crystal, space group, case, theory, remark, result
Ba2Zr2Ti3O12, R-3, -, PBEsol, -, V/N 12.6 Å^3/atom
orthorhombic MoPAs, "Cmc2₁, no. 36", +3.6% uniaxial strain along [100], PBE, -, V/N 16.3 Å^3/atom
monoclinic GeSiO₄, "P2/c, no. 13", +1% biaxial strain in the (001) plane, HSE06@PBE, -, calculated energy band gap 4.57 eV
rhombohedral CoZnTe₂, "R3m, no. 160", -, PBE, doubtful: it includes the strain energy of another functional's geometry, formation energy per atom -0.02 eV per atom
rhombohedral GaSbSe₂Te, "R3m, no. 160", -, LDA, -, V/N 24.4 Å^3/atom
orthorhombic TaNbO₅, "Pmm2, no. 25", -, PBEsol, -, lattice parameter a 3.832 Å; b lattice parameter 12.96 Å; c 3.902 Å; theoretical density 6.066 g/cm3; mean nearest-neighbour distance 1.887 Å; d_min(Ta–first shell) 1.867 Å
CoIr, P63/mmc, -, LDA, not the ground state, magnetic moment 0.72 Bohr magnetons per atom
rhombohedral RuMoN₂, "R3̄m, no. 166", -, r2SCAN, doubtful: it includes the strain energy of another functional's geometry, formation energy per atom 0.27 eV per atom